First-principles data

According to transition-state theory on r2SCAN+rVV10, ZrCl4 adsorbed on a full inhibitor layer of aniline (bound by aniline → C6H6N* + ½ H2; 2.7 per nm²), less one molecule per cell, on bare W(110) (1.48 nm² cell) (remark: not checked against measurements; with estimated vibrations) has a Arrhenius activation energy of molecular desorption (250 °C) of 2.94 eV, a log10 of the prefactor of molecular desorption in s⁻¹ (250 °C) of 17.7, a log10 of the rate constant of molecular desorption in s⁻¹ (150 °C) of -17.4, a log10 of the rate constant of molecular desorption in s⁻¹ (250 °C) of -10.7 and a log10 of the rate constant of molecular desorption in s⁻¹ (350 °C) of -6.1.
At the transition-state theory on optB88-vdW//r2SCAN+rVV10 level, (1-ethyl-1,4-cyclohexadiene)(ethylbenzene)ruthenium adsorbed on Si-H-terminated α-cristobalite SiO$_{2}$(101) (4.9 groups/nm²) (1.63 nm² periodic slab model) (remark: not checked against measurements) shows a Arrhenius activation energy of molecular desorption (250 °C) of 0.80 eV, a log10 of the rate constant of molecular desorption in s⁻¹ (150 °C) of 8.2, a log10 of the rate constant of molecular desorption in s⁻¹ (250 °C) of 10.0, a log10 of the rate constant of molecular desorption in s⁻¹ (350 °C) of 11.3 and a log10 of the rate constant of molecular desorption in s⁻¹ (450 °C) of 12.1.
At the transition-state theory on ωB97M-V//r2SCAN+rVV10 level, diethylzinc adsorbed on a full inhibitor layer of (dimethylamino)trimethylsilane (bound by SiMe3(NMe2) + H* → SiC3H9* + C2H7N; 2.7 per nm²) on a-Al$_{2}$O$_{3}$ with a surface OH coverage of 7.2 per nm² (1.11 nm² periodic slab model) (remark: not checked against measurements; one patch of a glass that a learned potential made; the slab has a lower form; with estimated vibrations) shows a Arrhenius activation energy of molecular desorption (250 °C) of 0.70 eV, a log10 of the rate constant of molecular desorption in s⁻¹ (150 °C) of 8.7, a log10 of the rate constant of molecular desorption in s⁻¹ (250 °C) of 10.3 and a log10 of the rate constant of molecular desorption in s⁻¹ (350 °C) of 11.3.
According to transition-state theory on optB88-vdW//r2SCAN+rVV10, tricarbonyl(trimethylenemethane)ruthenium adsorbed on β-Si$_{3}$N$_{4}$(0001) with Si-H and NH surface densities of 6.0 and 6.0 nm⁻² (1.50 nm² periodic slab model) (remark: not checked against measurements) has a Arrhenius activation energy of molecular desorption (250 °C) of 0.54 eV, a log10 of the rate constant of molecular desorption in s⁻¹ (150 °C) of 10.5, a log10 of the rate constant of molecular desorption in s⁻¹ (250 °C) of 11.8, a log10 of the rate constant of molecular desorption in s⁻¹ (350 °C) of 12.6 and a log10 of the rate constant of molecular desorption in s⁻¹ (450 °C) of 13.2.
According to transition-state theory on rev-vdW-DF2//r2SCAN+rVV10, RuO4 adsorbed on a full inhibitor layer of benzaldehyde (bound by benzaldehyde → benzaldehyde*; 2.2 per nm²) on bare TiN(100) (1.78 nm² cell) (remark: not checked against measurements; its electronic state is in doubt; with estimated vibrations) has a Arrhenius activation energy of molecular desorption (250 °C) of 5.39 eV, a log10 of the rate constant of molecular desorption in s⁻¹ (150 °C) of -46.4, a log10 of the rate constant of molecular desorption in s⁻¹ (250 °C) of -34.1 and a log10 of the rate constant of molecular desorption in s⁻¹ (350 °C) of -25.8.
At the transition-state theory on r2SCAN+rVV10 level, MoO2Cl2 adsorbed on a full inhibitor layer of aniline (bound by aniline → C6H6N* + ½ H2; 3.9 per nm²), less one molecule per cell, on Mo(110) + (2×1)-O(3-fold hollow) at θ = 1/2 (1.82 nm² periodic slab model) (remark: not checked against measurements; with estimated vibrations) shows a Arrhenius activation energy of molecular desorption (400 °C) of 2.05 eV, a log10 of the prefactor of molecular desorption in s⁻¹ (400 °C) of 17.8, a log10 of the rate constant of molecular desorption in s⁻¹ (250 °C) of -1.9, a log10 of the rate constant of molecular desorption in s⁻¹ (400 °C) of 2.5 and a log10 of the rate constant of molecular desorption in s⁻¹ (550 °C) of 5.3.
At the transition-state theory on HSE06-D3(BJ)//r2SCAN+rVV10 level, RuO4 adsorbed on (0001) facet of hexagonal La$_{2}$O$_{3}$ bearing 10.0 hydroxyl (OH) groups per square nanometer (1.20 nm² periodic slab model) (remark: not checked against measurements; an electron probably moves on adsorption; its electronic state is in doubt; the slab has a lower form; the surface has many forms, and lower ones may exist) shows a Arrhenius activation energy of molecular desorption (250 °C) of 0.85 eV, a log10 of the rate constant of molecular desorption in s⁻¹ (150 °C) of 6.1, a log10 of the rate constant of molecular desorption in s⁻¹ (250 °C) of 8.0, a log10 of the rate constant of molecular desorption in s⁻¹ (350 °C) of 9.3 and a log10 of the rate constant of molecular desorption in s⁻¹ (450 °C) of 10.2.
According to transition-state theory on ωB97M-V//r2SCAN+rVV10, (cyclopentadienyl)trimethoxohafnium adsorbed on a full inhibitor layer of acetic acid (bound by AcOH + OH* → C2H3O2* + H2O; 6.7 per nm²), less one molecule per cell, on amorphous HfO2 with 6.7 OH per nm² (1.19 nm² cell) (remark: not checked against measurements; one patch of a glass that a learned potential made; with estimated vibrations) has a Arrhenius activation energy of molecular desorption (250 °C) of 0.95 eV, a log10 of the rate constant of molecular desorption in s⁻¹ (150 °C) of 6.9, a log10 of the rate constant of molecular desorption in s⁻¹ (250 °C) of 9.1 and a log10 of the rate constant of molecular desorption in s⁻¹ (350 °C) of 10.6.
At the transition-state theory on r2SCAN+rVV10 level, dicarbonyl(cyclopentadienyl)cobalt adsorbed on bare Cu(111) slab (0.88 nm² periodic slab model) (remark: a structure isn't fully relaxed) shows a Arrhenius activation energy of molecular desorption (250 °C) of 1.28 eV, a log10 of the prefactor of molecular desorption in s⁻¹ (250 °C) of 17.7, a log10 of the rate constant of molecular desorption in s⁻¹ (150 °C) of 2.4, a log10 of the rate constant of molecular desorption in s⁻¹ (250 °C) of 5.4, a log10 of the rate constant of molecular desorption in s⁻¹ (350 °C) of 7.3 and a log10 of the rate constant of molecular desorption in s⁻¹ (450 °C) of 8.7.
At the transition-state theory on optB88-vdW//r2SCAN+rVV10 level, bis(acetylacetonato)dioxomolybdenum adsorbed on bare Ru(0001) slab (1.57 nm² periodic slab model) (remark: not checked against measurements; a bond of the adsorbed molecule is much longer than in the gas) shows a Arrhenius activation energy of molecular desorption (250 °C) of 3.15 eV, a log10 of the rate constant of molecular desorption in s⁻¹ (150 °C) of -15.5, a log10 of the rate constant of molecular desorption in s⁻¹ (250 °C) of -8.3, a log10 of the rate constant of molecular desorption in s⁻¹ (350 °C) of -3.4 and a log10 of the rate constant of molecular desorption in s⁻¹ (450 °C) of 0.0.
According to transition-state theory on HSE06-D3(BJ)//r2SCAN+rVV10, MoF6 adsorbed on Ge(100)-(2×1) with H-Ge-Ge-H surface dimers (one H per dimer atom) (1.28 nm² periodic slab model) (remark: not checked against measurements; an electron probably moves on adsorption; its electronic state is in doubt) has a Arrhenius activation energy of molecular desorption (250 °C) of 0.59 eV, a log10 of the rate constant of molecular desorption in s⁻¹ (150 °C) of 7.7, a log10 of the rate constant of molecular desorption in s⁻¹ (250 °C) of 9.0, a log10 of the rate constant of molecular desorption in s⁻¹ (350 °C) of 9.9 and a log10 of the rate constant of molecular desorption in s⁻¹ (450 °C) of 10.5.
According to transition-state theory on r2SCAN+rVV10, MoCl5 adsorbed on a full inhibitor layer of ethanol (bound by EtOH + OH* → C2H5O* + H2O; 3.4 per nm²) on a-WO$_{3}$ surface (4.1 OH nm⁻²) representing the native oxide of tungsten (1.46 nm² periodic slab model) (remark: not checked against measurements; one patch of a glass that a learned potential made; with estimated vibrations) has a Arrhenius activation energy of molecular desorption (400 °C) of 0.99 eV, a log10 of the prefactor of molecular desorption in s⁻¹ (400 °C) of 17.3, a log10 of the rate constant of molecular desorption in s⁻¹ (250 °C) of 7.8, a log10 of the rate constant of molecular desorption in s⁻¹ (400 °C) of 9.9 and a log10 of the rate constant of molecular desorption in s⁻¹ (550 °C) of 11.2.
According to transition-state theory on rev-vdW-DF2//r2SCAN+rVV10, HfCl4 adsorbed on a full inhibitor layer of 3-hexyne (bound by hexyne → C6H10*; 0.6 per nm²) on native-oxide model for ruthenium consisting of a disordered RuO$_{2}$ layer on Ru(0001) with 3.8 OH per square nanometre (1.57 nm² periodic slab model) (remark: not checked against measurements; its electronic state is in doubt; one patch of a glass that a learned potential made; with estimated vibrations) has a Arrhenius activation energy of molecular desorption (250 °C) of 2.04 eV, a log10 of the rate constant of molecular desorption in s⁻¹ (150 °C) of -5.6, a log10 of the rate constant of molecular desorption in s⁻¹ (250 °C) of -1.0 and a log10 of the rate constant of molecular desorption in s⁻¹ (350 °C) of 2.2.
According to transition-state theory on optB88-vdW//r2SCAN+rVV10, bis(acetylacetonato)dicarbonylruthenium adsorbed on hydroxylated monoclinic ZrO$_{2}$(-111) with 4.5 bridging OH nm⁻² (1.33 nm² periodic slab model) (remark: not checked against measurements; crowded by its periodic images; includes a rearrangement of the surface; the adsorbed molecule has a nearly broken bond) has a Arrhenius activation energy of molecular desorption (250 °C) of 2.01 eV, a log10 of the rate constant of molecular desorption in s⁻¹ (150 °C) of -2.6, a log10 of the rate constant of molecular desorption in s⁻¹ (250 °C) of 2.0, a log10 of the rate constant of molecular desorption in s⁻¹ (350 °C) of 5.1 and a log10 of the rate constant of molecular desorption in s⁻¹ (450 °C) of 7.4.
At the transition-state theory on r2SCAN+rVV10 level, H2O adsorbed on a full inhibitor layer of 3-hexyne (bound by hexyne → C6H9* + ½ H2; 3.0 per nm²) on bare Pt(111) slab (1.67 nm² periodic slab model) (remark: this method missed its lab check on layers' densities and losses) shows a Arrhenius activation energy of molecular desorption (250 °C) of 0.19 eV, a log10 of the prefactor of molecular desorption in s⁻¹ (250 °C) of 13.7, a log10 of the rate constant of molecular desorption in s⁻¹ (150 °C) of 11.4, a log10 of the rate constant of molecular desorption in s⁻¹ (250 °C) of 11.9, a log10 of the rate constant of molecular desorption in s⁻¹ (350 °C) of 12.2 and a log10 of the rate constant of molecular desorption in s⁻¹ (450 °C) of 12.4.